First-principles data

| compound | space group | case | method | remark | result | experiment |
|---|---|---|---|---|---|---|
| TiTa<sub>2</sub>Si<sub>6</sub>(001) surface | No. 21 | film thickness 19.7 Å | GGA-PBE | - | DOS within ~0.2 eV of E<sub>F</sub> 0.489 states/eV per atom | - |
| GeSi<sub>3</sub>C<sub>3</sub>Sn(11-20) surface | No. 160 | film thickness 5.0 Å | GGA-PBE | - | DOS within ~0.2 eV of E<sub>F</sub> 0.285 states/eV per atom | - |
| TiSi | Cmmm | (100) surface, 10.9 Å film | RPBE | doubtful: the k-mesh, or the interpolation on it, may be too coarse | DOS within ~0.2 eV of E<sub>F</sub> 0.670 states/eV per atom | - |
| 1T-TiSe<sub>2</sub> | - | isolated sheet, N = 3 layers | LDA (VWN) | - | DOS within ~0.2 eV of E<sub>F</sub> 0.312 states/eV per atom | - |
| Ni<sub>2</sub>InBi(100) surface | No. 31 | film thickness 8.0 Å | optB88-vdW | - | DOS within ~0.2 eV of E<sub>F</sub> 0.749 states/eV per atom | - |
| rocksalt InN(001) surface | - | film thickness 9.3 Å | GGA-PBEsol | doubtful | DOS within ~0.2 eV of E<sub>F</sub> 0.065 states/eV per atom | - |
| Ni<sub>2</sub>GeSi(110) surface | No. 25 | film thickness 9.1 Å | GGA-PBEsol | - | DOS within ~0.2 eV of E<sub>F</sub> 0.285 states/eV per atom | - |
| sudburyite (PdSb) | P63/mmc | (11-20) surface, 8.1 Å film | DFT-LDA | - | DOS within ~0.2 eV of E<sub>F</sub> 0.484 states/eV per atom | - |
| HfNb<sub>2</sub>CN<sub>2</sub>(10-10) surface | No. 164 | film thickness 10.9 Å | GGA-PBEsol | - | DOS within ~0.2 eV of E<sub>F</sub> 0.358 states/eV per atom | - |
| tetragonal LaC<sub>2</sub>(001) surface | - | film thickness 6.5 Å | GGA-PBEsol | - | DOS within ~0.2 eV of E<sub>F</sub> 0.307 states/eV per atom | - |
| CaF2-type NiSi<sub>2</sub>(111) surface | - | film thickness 15.7 Å | GGA-PBE | - | DOS within ~0.2 eV of E<sub>F</sub> 0.334 states/eV per atom | - |
| TiAl2 | - | (001) film, about 12 Å thick | r2SCAN meta-GGA | - | DOS within ~0.2 eV of E<sub>F</sub> 0.417 states/eV per atom | - |
| CrAu<sub>4</sub>(110) surface | No. 87 | film thickness 4.6 Å | PW91 | - | DOS within ~0.2 eV of E<sub>F</sub> 0.552 states/eV per atom; spin polarization near the Fermi level 46.99 %; largest atomic spin magnetic moment 3.648 μ_B | - |
| dhcp Co | No. 194 | - | GGA-PBE | - | DOS within ~0.2 eV of E<sub>F</sub> 0.917 states/eV per atom; ⟨v<sub>F</sub>⟩ 3.231 10⁵ m/s; spin polarization near the Fermi level -66.05 %; largest atomic spin magnetic moment 1.715 μ_B | Co (phase not stated): ordered moment = 1.71 μB (for Co, spin moment, 3d plus 4s, neutron diffraction) |
| TaSTe | No. 160 | isolated sheet, N = 2 layers | r2SCAN+rVV10 | - | DOS within ~0.2 eV of E<sub>F</sub> 0.896 states/eV per atom | - |
| ZrN(10-10) surface | No. 194 | film thickness 8.2 Å | GGA-PBE | - | DOS within ~0.2 eV of E<sub>F</sub> 0.376 states/eV per atom | - |
| IrTe2 | P-3m1 | (10-10) surface, 13.6 Å film | optB88-vdW | - | DOS within ~0.2 eV of E<sub>F</sub> 0.743 states/eV per atom | - |
| Au<sub>2</sub>Al | - | slab cut parallel to the (110) plane, approximately 9 Å thick, with Be on the outermost Al sites | GGA-PBE | doubtful | DOS within ~0.2 eV of E<sub>F</sub> 0.302 states/eV per atom | - |
| TiGeSi | No. 22 | - | optB88-vdW | - | DOS within ~0.2 eV of E<sub>F</sub> 0.362 states/eV per atom | - |
| NiMg | Pm-3m | (110) surface, 6.4 Å film | GGA-PBEsol | - | DOS within ~0.2 eV of E<sub>F</sub> 0.519 states/eV per atom | - |
| TaMn(100) surface | No. 65 | film thickness 8.0 Å | GGA-PBE | - | DOS within ~0.2 eV of E<sub>F</sub> 0.761 states/eV per atom; spin polarization near the Fermi level -0.59 %; largest atomic spin magnetic moment 3.429 μ_B | - |
| TaVH | Cm | (010) surface, 6.4 Å film | WC | - | DOS within ~0.2 eV of E<sub>F</sub> 0.909 states/eV per atom | - |
| TiRuO<sub>4</sub> | - | slab cut parallel to the (010) plane, ~13 Å slab cut parallel to {110} of the tetragonal parent structure, with S occupying the outermost O sites | GGA-PBEsol | - | DOS within ~0.2 eV of E<sub>F</sub> 0.569 states/eV per atom; spin polarization near the Fermi level 10.45 %; largest atomic spin magnetic moment 0.328 μ_B | - |
| CoNiSi<sub>2</sub>(110) surface | No. 26 | film thickness 11.0 Å | GGA-PBEsol | - | DOS within ~0.2 eV of E<sub>F</sub> 0.484 states/eV per atom | - |
| WCuAl<sub>4</sub>(110) surface | No. 67 | film thickness 6.7 Å | r2SCAN+SOC | - | DOS within ~0.2 eV of E<sub>F</sub> 0.559 states/eV per atom | - |
| CoGe | - | (100) film, about 11 Å thick, with Ni for the outermost Co | GGA-PBEsol | - | DOS within ~0.2 eV of E<sub>F</sub> 0.601 states/eV per atom | - |
| VW<sub>3</sub>Si<sub>8</sub>(010) surface | No. 71 | film thickness 7.9 Å | r2SCAN+rVV10 | - | DOS within ~0.2 eV of E<sub>F</sub> 0.585 states/eV per atom | - |
| PdNiGe | No. 129 | - | rev-vdW-DF2 | - | DOS within ~0.2 eV of E<sub>F</sub> 0.177 states/eV per atom | - |
| TiWSi4 | Amm2 | - | GGA-PBEsol | - | DOS within ~0.2 eV of E<sub>F</sub> 0.534 states/eV per atom | - |
| δ′-NbN | P63/mmc | - | GGA-PBE | - | DOS within ~0.2 eV of E<sub>F</sub> 0.191 states/eV per atom; ⟨v<sub>F</sub>⟩ 5.014 10⁵ m/s | - |
| TaMoCN | No. 156 | - | GGA-PBEsol | - | DOS within ~0.2 eV of E<sub>F</sub> 0.260 states/eV per atom | - |
| LaI<sub>2</sub> | No. 139 | isolated sheet, N = 2 layers | PBEsol+D3(BJ) | - | DOS within ~0.2 eV of E<sub>F</sub> 0.389 states/eV per atom | - |